{"formula": "NiCu5", "sg": "C2/m, no. 12", "case": "(100) face, 3.8-Å-thick slab", "xc": "DFT (LDA)", "remark": "doubtful: it includes the strain energy of another functional's geometry", "γ_surf [J/m2]": 2.6}
{"formula": "Y2SiSe", "sg": "R-3m, no. 166", "case": "(11-20) face, 6.1-Å-thick slab", "xc": "mBEEF", "remark": "doubtful: it includes the strain energy of another functional's geometry", "γ_surf [J/m2]": 1.4}
{"formula": "NiAuIn2", "sg": "P-3m1, no. 164", "case": "(10-10) face, 14.4-Å-thick slab", "xc": "BEEF-vdW", "remark": "doubtful: it includes the strain energy of another functional's geometry", "γ_surf [J/m2]": 0.7}
{"formula": "MgPtAgGa", "sg": "F-43m, no. 216", "case": "(110) face, 11.1-Å-thick slab", "xc": "HISS", "remark": "doubtful: it includes the strain energy of another functional's geometry", "γ_surf [J/m2]": 0.9}
{"formula": "NbNiAl2", "sg": "I-4m2, no. 119", "case": "(100) face, 3.8-Å-thick slab", "xc": "hybrid DFT (HSE06)", "remark": "doubtful: it includes the strain energy of another functional's geometry", "γ_surf [J/m2]": 1.8}
{"formula": "MgLa2P2", "sg": "P4/mbm", "case": "(101) surface, 10.6 Å film", "xc": "DFT-PBEsol", "γ_surf [J/m2]": 1.5}
{"formula": "Ir2PdSn4", "sg": "R-3m, no. 166", "case": "(10-11) face, 10.8-Å-thick slab", "xc": "SevenNet-l3i5 (machine-learned potential)", "γ_surf [J/m2]": 0.6}
{"formula": "Sc3Sn", "sg": "Pm-3m", "case": "(111) surface, 5.1 Å film", "xc": "rev-vdW-DF2", "remark": "doubtful: it includes the strain energy of another functional's geometry", "γ_surf [J/m2]": 1.2}
{"formula": "TaW2Mo", "sg": "Imm2", "case": "(010) surface, 6.7 Å film", "xc": "MACE-MPA-0 (machine-learned potential)", "γ_surf [J/m2]": 3.1}
{"formula": "BaPdGe2", "sg": "R-3m, no. 166", "case": "(11-20) face, 12.8-Å-thick slab", "xc": "DFT-PBEsol", "γ_surf [J/m2]": 0.8}
{"formula": "HfSn2GeO8", "sg": "Immm, no. 71", "case": "(001) face, 10.0-Å-thick slab", "xc": "SevenNet-0 (machine-learned potential)", "γ_surf [J/m2]": 1.0}
{"formula": "Mg4Pd2Ag3", "sg": "P-3m1", "case": "(10-10) surface, 3.9 Å film", "xc": "DFT (r2SCAN)", "γ_surf [J/m2]": 1.1}
{"formula": "silver indium selenide (AgInSe2)", "sg": "Pna21, no. 33", "case": "(100) face, 11.0-Å-thick slab", "xc": "HISS", "remark": "doubtful: it includes the strain energy of another functional's geometry", "γ_surf [J/m2]": 0.4}
{"formula": "Ca2MgNi2", "sg": "Immm, no. 71", "case": "(100) face, 10.3-Å-thick slab", "xc": "DFT-PBEsol", "γ_surf [J/m2]": 1.0}
{"formula": "Sc2FeIn", "sg": "P4/mmm, no. 123", "case": "(110) face, 6.7-Å-thick slab", "xc": "PET-OMat-S (machine-learned potential)", "γ_surf [J/m2]": 1.3}
{"formula": "ZrNb4Mn5", "sg": "P4/mmm, no. 123", "case": "(110) face, 8.6-Å-thick slab", "xc": "DFT (r2SCAN)", "remark": "doubtful", "γ_surf [J/m2]": 2.1}
{"formula": "VCoNi2Si5", "sg": "Imm2, no. 44", "case": "(010) face, 3.8-Å-thick slab", "xc": "DFT (r2SCAN)", "γ_surf [J/m2]": 1.8}
{"formula": "La2CoAlO6", "sg": "R-3", "case": "(11-20) surface, 5.4 Å film", "xc": "MACE-MPA-0 (machine-learned potential)", "γ_surf [J/m2]": 0.7}
{"formula": "Pb2SeTe", "sg": "P2/m, no. 10", "case": "(110) face, 11.5-Å-thick slab", "xc": "DFT (LDA)", "remark": "doubtful: it includes the strain energy of another functional's geometry", "γ_surf [J/m2]": 0.5}
{"formula": "LaIr4B4", "sg": "P42/n, no. 86", "case": "(001) face, 7.9-Å-thick slab", "xc": "r²SCAN+SOC", "remark": "doubtful: it includes the strain energy of another functional's geometry", "γ_surf [J/m2]": 2.1}
{"formula": "ZrCoSi", "sg": "P4/nmm, no. 129", "case": "(100) face, 13.0-Å-thick slab", "xc": "DFT-PBEsol", "γ_surf [J/m2]": 2.5}
{"formula": "Sr3In4Ga2", "sg": "C2/m, no. 12", "case": "(010) face, 9.7-Å-thick slab", "xc": "DFT (r2SCAN)", "γ_surf [J/m2]": 0.8}
{"formula": "rutile tin dioxide", "sg": "P42/mnm, no. 136", "case": "(101) face, 8.0-Å-thick slab", "xc": "DFT-PBEsol", "γ_surf [J/m2]": 1.6}
{"formula": "CaNbRh2", "sg": "P4/mmm", "case": "(110) surface, 6.7 Å film", "xc": "DFT-PBEsol", "γ_surf [J/m2]": 1.5}